Calculated properties

Q: What does LDA give for the (11-20) facet of Ag3Cu2 (R-3m, #166) (11.1 Å thick) (remark: doubtful: it includes the strain energy of another functional's geometry)?
A: The surface energy per unit area is 1.53 J/m^2.

Q: What does GGA-PBEsol give for the (001) facet of CaPtH4 (Immm, #71) (10.2 Å thick)?
A: The surface energy per unit area is 0.22 J/m^2.

Task: estimate the HSE06 result for the (100) facet of Sr2MgSb2 (Cmc21, #36) (7.1 Å thick).
Answer: surface energy per unit area 0.79 J/m^2

Q: What does r²SCAN give for the (11-20) surface of ScCuSe2 (P3m1) (11.7 Å film)?
A: The surface energy per unit area is 0.58 J/m^2.

Q: What does GGA-PBEsol give for the (001) facet of BaNiSb (P213, #198) (3.4 Å thick)?
A: The surface energy per unit area is 0.72 J/m^2.

Q: What does r²SCAN give for the (001) facet of tetragonal YNbO4 (I41/a, #88) (10.9 Å thick)?
A: The surface energy per unit area is 1.00 J/m^2.

Q: What does HSE12s+SOC give for the (100) facet of HfPdGa2 (Pnma, #62) (13.0 Å thick) (remark: doubtful: it includes the strain energy of another functional's geometry)?
A: The surface energy per unit area is 1.87 J/m^2.

Q: What does GGA-PBEsol give for the (10-10) facet of ZrPdAg (P63/mmc, #194) (12.3 Å thick)?
A: The surface energy per unit area is 1.97 J/m^2.

Task: estimate the PET-OMat-S (machine-learned potential) result for the (001) facet of CrIrCo2 (Cmcm, #63) (6.0 Å thick).
Answer: surface energy per unit area 2.47 J/m^2

Task: estimate the LDA result for the (100) surface of RbO2F2 (C2/m) (13.3 Å film) (remark: doubtful: it includes the strain energy of another functional's geometry).
Answer: surface energy per unit area -0.05 J/m^2

Task: estimate the vdW-DF2 result for the (100) facet of UIr2Ge2 (P4/nmm, #129) (8.3 Å thick) (remark: not the ground state; doubtful: it includes the strain energy of another functional's geometry).
Answer: surface energy per unit area 0.54 J/m^2

Task: estimate the PET-MAD-S 1.6 (machine-learned potential) result for the (11-20) surface of KScSe2 (R3m) (9.8 Å film).
Answer: surface energy per unit area 0.57 J/m^2

Task: estimate the GGA-PBEsol result for the (010) facet of Sc3As2S (Immm, #71) (10.7 Å thick).
Answer: surface energy per unit area 0.71 J/m^2

Task: estimate the PET-OMat-S (machine-learned potential) result for the (111) surface of YbPt3 (Pm-3m) (4.7 Å film).
Answer: surface energy per unit area 1.41 J/m^2

Q: What does r²SCAN give for the (100) facet of BaPt2Al2 (P4/nmm, #129) (11.1 Å thick)?
A: The surface energy per unit area is 0.87 J/m^2.

Q: What does MS-PBEl give for the (100) facet of marcasite-type OsTe2 (21.1 Å thick) (remark: doubtful: it includes the strain energy of another functional's geometry)?
A: The surface energy per unit area is 1.67 J/m^2.

Q: What does SevenNet-l3i5 (machine-learned potential) give for the (10-10) facet of Sc3Pt2 (P-3m1, #164) (7.9 Å thick)?
A: The surface energy per unit area is 1.14 J/m^2.

Q: What does HSE06 give for the (100) surface of MgHg2Se3 (Imm2) (8.6 Å film)?
A: The surface energy per unit area is 0.24 J/m^2.

Task: estimate the GGA-PBEsol result for the (001) surface of KAt (Fm-3m) (14.4 Å film).
Answer: surface energy per unit area 0.09 J/m^2

Task: estimate the HSE06 result for the (110) facet of Sc5SnBi4 (I4/m, #87) (6.6 Å thick) (remark: doubtful: it includes the strain energy of another functional's geometry).
Answer: surface energy per unit area 0.82 J/m^2

Q: What does MACE-MPA-0 (machine-learned potential) give for the (100) facet of CeAu4Zn2 (I4/mmm, #139) (3.5 Å thick)?
A: The surface energy per unit area is 0.99 J/m^2.

Q: What does rMS-RPBEl give for the (110) facet of MgZrPtPd (F-43m, #216) (6.9 Å thick) (remark: doubtful: it includes the strain energy of another functional's geometry)?
A: The surface energy per unit area is 1.36 J/m^2.

Q: What does HSE06 give for the (100) facet of BeZnGe2As4 (I-42m, #121) (13.8 Å thick) (remark: doubtful: it includes the strain energy of another functional's geometry)?
A: The surface energy per unit area is 1.02 J/m^2.

Q: What does MACE-MPA-0 (machine-learned potential) give for the (110) facet of VPd2Ag (P4/mmm, #123) (9.8 Å thick)?
A: The surface energy per unit area is 1.43 J/m^2.

Q: What does LDA give for the (10-10) facet of URuGa (P-62m, #189) (17.4 Å thick) (remark: doubtful: it includes the strain energy of another functional's geometry)?
A: The surface energy per unit area is 2.01 J/m^2.

Task: estimate the r²SCAN result for the (001) facet of Ta2Pt4Ni3 (C2/m, #12) (15.1 Å thick).
Answer: surface energy per unit area 2.56 J/m^2

Task: estimate the LDA+SOC result for the (110) facet of VMnCoSi (F-43m, #216) (4.0 Å thick) (remark: doubtful: it includes the strain energy of another functional's geometry).
Answer: surface energy per unit area 2.67 J/m^2

Task: estimate the r²SCAN result for the (100) surface of Zn6S5Te (C2) (17.4 Å film).
Answer: surface energy per unit area 0.53 J/m^2

Task: estimate the r²SCAN result for the (110) surface of YScIrNi (F-43m) (4.6 Å film).
Answer: surface energy per unit area 1.24 J/m^2

Task: estimate the HSE06 result for the (100) facet of AgHg2AlSe4 (I-42m, #121) (12.0 Å thick).
Answer: surface energy per unit area 0.28 J/m^2

Q: What does r²SCAN give for the (110) surface of BaZn (Pm-3m) (22.6 Å film)?
A: The surface energy per unit area is 0.51 J/m^2.

Task: estimate the MACE-MPA-0 (machine-learned potential) result for the (001) surface of Y6CoCu5 (Immm) (21.6 Å film).
Answer: surface energy per unit area 0.96 J/m^2